one Na atom on suspended single-layer 1H-WS₂ with a pair of neighbouring V_S in the upper face, as-landed position, atom supplied from below by r2SCAN+rVV10 (remark: this method missed its lab check) -> height above the mid-plane of the sheet -3.62 angstrom
Rh(CH₂CHCH₂)₃ adsorbed on the Rh(111) surface precovered with 5.1 × 10^14 H atoms/cm², slab area 1.57 × 10⁻¹⁴ cm² per cell by rev-vdW-DF2 (remark: this method missed its lab check on clean surfaces) -> adsorption energy ΔE_ads (exothermic negative) -1.28 eV